Within rev-vdW-DF2, the band of the O-H stretch of weakly hydrogen-bonded OH bonded to Si (2 modes per cell) at the reacting site after the step Ta-O-H* + HfCl4 → Ta-O-HfCl3* + HCl (earlier: TaCl5 binds at O-H and loses Cl as HCl, then H2O replaces the grafted group's Cl with OH, releasing HCl (four times)) on low-cristobalite SiO2(101) (single-silanol coverage: 4.9 nm⁻²) (cell area 1.6 nm²) (remark: such values missed their lab check in r2SCAN+rVV10; the product may have lower forms) is found to have an intensity-weighted mean harmonic frequency of 3573 cm-1.